DFT results

Calculations on ordered Sn0.5Ge0.5Te [R3m] with strained cells' levels (r2SCAN, without spin-orbit coupling) yield an electron deformation potential of 2.4 eV.